Calculated properties

According to rev-vdW-DF2//r2SCAN+rVV10, the reaction O-H* + In(acac)3 → O-In(acac)2* + Hacac (first ligand exchange) on hydroxylated α-Al2O3(0001) slab carrying 15.3 bridging OH groups per square nanometre (1.37 nm² cell) (remark: r2SCAN+rVV10 missed its lab check on barriers; a higher saddle may lie on the way) has an overall barrier (largest rise from any state to a later one, desorption included) of 1.31 eV. At the RPBE//r2SCAN+rVV10 level, the ligand transfer F* + HCl → Cl* + HF, which hands Cl to a top Ca atom (originally bonded to 7 F) on CaF2 (111) (1.52 nm² cell) (remark: r2SCAN+rVV10 missed its lab check on barriers; a higher saddle may lie on the way; a more strongly bound state lies off this path) shows an overall barrier (largest rise from any state to a later one, desorption included) of 0.16 eV. According to HSE06-D3(BJ)//r2SCAN+rVV10 with a ωB97M-V cluster correction, the etch step (*Si)(*SiH)2Si• + Br2(g) → (*Si)(*SiH)2SiBr + Br(g) (the dangling bond taking Br from Br2) on Si(110) with a monolayer of H (one on each outermost Si atom) (1.25 nm² cell) (remark: r2SCAN+rVV10 missed its lab check on barriers; no saddle was found; semilocal DFT tends to lower or remove radicals' barriers) has an overall barrier (largest rise from any state to a later one, desorption included) of 0.32 eV. At the r2SCAN+rVV10 on rescaled rev-vdW-DF2 geometries level, inward hopping of N atoms at the NiAl(110) surface with Al/Ni termination (the most weakly bound atom of an adsorbed layer of 10.0 N atoms/nm² (7 per cell), with the others left on the surface, from its most stable site up to 2.15 Å deep to that 2.15 to 4.3 Å deep) (remark: not checked against measurements; the layer reconstructs the surface, and other reconstructions may be lower) shows an overall barrier (without zero-point energy) of 0.40 eV. At the RPBE//r2SCAN+rVV10 level, the ligand transfer F* + Ga(CH3)3 → CH3* + GaF(CH3)2, which hands CH3 to a top Li atom (originally bonded to 5 F) on LiF (100) (1.18 nm² cell) (remark: r2SCAN+rVV10 missed its lab check on barriers; a higher saddle may lie on the way; no saddle was found; the ligand ends on another atom) shows an overall barrier (largest rise from any state to a later one, desorption included) of 2.26 eV. According to RPBE on rescaled rev-vdW-DF2 geometries, inward hopping of F atoms at the CoSi2(110) surface with Co/Si termination (the most weakly bound atom of an adsorbed layer of 9.9 F atoms/nm² (8 per cell), with the others left on the surface, from its most stable site on the surface to that up to 2.15 Å deep) (remark: not checked against measurements; the shallow and deep sites lie at nearly one depth; the layer reconstructs the surface, and other reconstructions may be lower; metastable, as a structure with a displaced host atom lies lower; the saddle leads to a state with another adatom moved) has an overall barrier (without zero-point energy) of 3.41 eV. At the rev-vdW-DF2//r2SCAN+rVV10 level, the reaction O-H* + ZrCl4 → O-ZrCl3* + HCl (first ligand exchange) on OH-terminated β-Ga2O3(010) with 5.8 terminal OH/nm² plus 5.8 bridging OH/nm² (1.37 nm² cell) (remark: r2SCAN+rVV10 missed its lab check on barriers; other bonds change too; the path ends above the lowest product, and the step's own rise may be far lower) shows an overall barrier (largest rise from any state to a later one, desorption included) of 0.88 eV. According to rev-vdW-DF2, F out-diffusion at the stepped Ir(211) surface (the most weakly bound atom of an adsorbed layer of 9.6 F atoms/nm² (7 per cell), with the others left on the surface, from its most stable site 2.15 to 4.3 Å deep to that up to 2.15 Å deep) (remark: not checked against measurements; the saddle leads to a state with a displaced host atom) has an overall barrier (without zero-point energy) of 0.11 eV, a zero-point correction to the barrier of -0.04 eV and a rate prefactor (300 °C) of 9.7e+12 s⁻¹. At the r2SCAN+rVV10 on rescaled rev-vdW-DF2 geometries level, outward diffusive transport of B at the mixed Al–Ru termination of RuAl(110) (1.3 B atoms/nm², from its most stable site up to 2.15 Å deep to that on the surface) (remark: not checked against measurements; the slab may have a lower magnetic state) shows an overall barrier (without zero-point energy) of 0.30 eV. According to HSE06-D3(BJ)//r2SCAN+rVV10, the reaction O-H* + Ta(NMe2)5 → O-Ta(NMe2)4* + HNMe2 (first ligand exchange) on hydroxylated wurtzite ZnO(0001) with 5.6×10¹⁴ cm⁻² bridging OH groups (1.08 nm² cell) (remark: r2SCAN+rVV10 missed its lab check on barriers; the path ends above the lowest product, and the step's own rise may be far lower; the polar slab has an unscreened field) has an overall barrier (largest rise from any state to a later one, desorption included) of 1.15 eV. According to HSE06-D3(BJ)//r2SCAN+rVV10, the etch step *In + *OH + HF(g) + HF(g) → *In-F + HF(g) + H2O(g) (HF turning OH into H2O, with a second HF as the proton's relay) on cubic bixbyite In2O3(111) with a hydroxylated surface of 3.4 bridging OH/nm² (1.78 nm² cell) (remark: not checked against measurements; a barrierless path may exist; a higher saddle may lie on the way; includes a rearrangement after desorption; the saddle covers only a later part of the step; the saddle may be that of another motion) has an overall barrier (largest rise from any state to a later one, desorption included) of 1.90 eV. At the rev-vdW-DF2 level, inward O diffusion at Ru(10-10) (the most weakly bound atom of an adsorbed layer of 10.1 O atoms/nm² (7 per cell), with the others left on the surface, from its most stable site up to 2.15 Å deep to that 2.15 to 4.3 Å deep) (remark: not checked against measurements; the saddle leads to a state with another adatom moved) shows an overall barrier (without zero-point energy) of 2.03 eV, a zero-point correction to the barrier of -0.03 eV and a rate prefactor (300 °C) of 9.2e+12 s⁻¹.